When orthorhombic NiRh3B2 (Ibam) is calculated with r²SCAN, the plasma frequency ω_p is 3.67 eV, the root mean square (RMS) electron velocity on the Fermi surface is 3.22 ×10⁵ m/s, the product of electrical resistivity ρ and carrier mean free path λ is 13.0 ×10⁻¹⁶ Ω m², the smallest principal plasma frequency is 3.07 eV, the largest principal plasma frequency is 4.02 eV and the figure of merit ρλ along the optimal transport axis is 10.6 ×10⁻¹⁶ Ω m². When orthorhombic LaFe2Ga3 (Cmcm) is calculated with r²SCAN, the plasma frequency ω_p is 2.22 eV, the root mean square (RMS) electron velocity on the Fermi surface is 2.66 ×10⁵ m/s, the product of electrical resistivity ρ and carrier mean free path λ is 28.3 ×10⁻¹⁶ Ω m², the smallest principal plasma frequency is 2.11 eV, the largest principal plasma frequency is 2.35 eV and the figure of merit ρλ along the optimal transport axis is 24.5 ×10⁻¹⁶ Ω m². When orthorhombic Ca6Ag5Si (Cmmm) is calculated with r²SCAN, the plasma frequency ω_p is 3.84 eV, the root mean square (RMS) electron velocity on the Fermi surface is 5.09 ×10⁵ m/s, the product of electrical resistivity ρ and carrier mean free path λ is 18.7 ×10⁻¹⁶ Ω m², the smallest principal plasma frequency is 3.78 eV, the largest principal plasma frequency is 3.88 eV and the figure of merit ρλ along the optimal transport axis is 18.3 ×10⁻¹⁶ Ω m². We ran r²SCAN+rVV10 on tetragonal LaYSb (I4/mmm) and found that its plasma frequency ω_p is 2.67 eV, its root mean square (RMS) electron velocity on the Fermi surface is 3.58 ×10⁵ m/s, its product of electrical resistivity ρ and carrier mean free path λ is 26.2 ×10⁻¹⁶ Ω m², its smallest principal plasma frequency is 1.77 eV, its largest principal plasma frequency is 3.02 eV and its figure of merit ρλ along the optimal transport axis is 20.4 ×10⁻¹⁶ Ω m².